DFT results

a-InGaZnO4, O atom (neighbours Ga at 1.88 Å (which has 4 O), Zn at 1.95 Å (4 O), Ga at 1.98 Å (4 O), Zn at 2.26 Å (5 O)), undefected host, quenched structure no. 5, broadening width 1 eV, energies corrected to reproduce the experimental peak in ZnO by LAK with a full core hole on r2SCAN geometries (remark: such values missed their lab check; a learned potential made the glass) → O K-edge XANES onset energy at σ = 0.25 Mb 532.91 eV, normalized first moment of the O K-edge XAS spectrum over 528–548 eV 538.44 eV, O K-edge XAS peak position (1st of 2 peaks) 534.8 eV, E_peak (O K-edge XAS, 2nd of 2 peaks) 536.0 eV